PdBr2 (P21/c): theory against experiment

Density
- calculated, r2SCAN: 5.27 g/cm³
- calculated, rev-vdW-DF2: 5.63 g/cm³
- lab: 5.173 g/cm³ (monoclinic, 289 K)
- lab: 5.38 g/cm³ (monoclinic P2_1/c)
- lab: 5.17 g/cm³ (289 K)

Cohesive energy
- calculated, r2SCAN: 2.68 eV/atom
- lab: 2.47 eV per atom (heats of formation)

Formation energy
- calculated, r2SCAN: -0.43 eV/atom
- calculated, rev-vdW-DF2: -0.315 eV/atom
- lab: -104.2 kJ/mol, or -0.36 eV/atom (formation enthalpy, 298 K)